Compound & Space group & System & Theory & Remark & Result \\
\hline
ordered Sn0.1Ge0.1Si0.8C & P1 & - & PBE & - & computed band gap 1.33 eV \\
AgCu6(0 0 1) surface & C2/m & 5.7 Å thick & LDA & - & DOS within ~0.2 eV of EF 0.311 states/eV per atom \\
gold diantimonide (AuSb2) & Pa-3 & (0 0 1) slab, 6.8 Å thick & MACE-MPA-0 (machine-learned potential) & - & specific surface energy 0.36 J/m² \\
Ag6InSn & Pmm2 & Ge substituting for In, 1 in 4 & LDA & doubtful: it includes the strain energy of another functional's geometry & substitutional energy 0.25 eV \\